crystal	symmetry	system	functional	remark	fault energy per unit area [mJ/m²]
hexagonal CdSe	No. 186	inversion domain boundary of the type IDB* on (11-20), after sliding sideways from the ideal structure	HSE06 on r²SCAN geometries	not checked against measurements	102